According to MS2, Cs2LiCrH6 (P-3m1, trigonal) has a magnetic moment per atom of 0.30 μB/atom. At the HISS level, GdY3Al4O12 (Pm) shows a magnetic moment per atom of 0.35 μB/atom. At the DFT (LDA) level, Mn4Rh4CoIr3Si4 (P-43m, cubic) shows a magnetic moment per atom of 1.16 μB/atom. At the DFT-HSE06 level, PbMn4Se2Te3 (I-4m2) (on the lattice of PbCd4Se2Te3) shows a magnetic moment per atom of 2.00 μB/atom. At the N12 level, MnGe3Te4 (R-3m, rhombohedral) shows a magnetic moment per atom of 0.58 μB/atom. At the DFT-PBEsol level, Fe2Pd3 (Cmcm, orthorhombic) (spiral order, spins rotating in 90° steps) shows a magnetic moment per atom of 0.00 μB/atom. At the DFT-PBEsol level, InCrBF6 (P1, triclinic) (up-up-down spin configuration) shows a magnetic moment per atom of 0.15 μB/atom. At the DFT-PBEsol level, NiVO4 (Imma, orthorhombic) ((001) biaxial strain, ε = -1.2%) shows a magnetic moment per atom of 0.00 μB/atom. According to DD-r2SCANH, CaMnF6 (Fm-3m, cubic) has a magnetic moment per atom of 0.38 μB/atom. At the DFT-r2SCAN level, Ta4FeCu3 (Pmmm, orthorhombic) (constrained to the Hf4FeCu3 lattice) shows a magnetic moment per atom of 0.18 μB/atom. At the PBE0 level, Mn3FeSn2F12 (C2, monoclinic) shows a magnetic moment per atom of 1.06 μB/atom. At the r2SCAN+D4 level, Pr2O2S (praseodymium oxysulphide) (P-3m1, trigonal) shows a magnetic moment per atom of 0.80 μB/atom. According to DFT-r2SCAN, MnFeCo4Ga2 (R3m, rhombohedral) ((11-20) biaxial strain, ε = +3.6%) has a magnetic moment per atom of 1.29 μB/atom. According to DFT-PBEsol, PtCoNi4 (Pmmm) (on the lattice of MnCoNi4) has a magnetic moment per atom of 0.74 μB/atom. According to DFT-HSE06, VSn3S7Se (P3m1, trigonal) has a magnetic moment per atom of 0.08 μB/atom. At the N12-SX level, Fr2CuF5 (P4/mmm, tetragonal) shows a magnetic moment per atom of 0.25 μB/atom.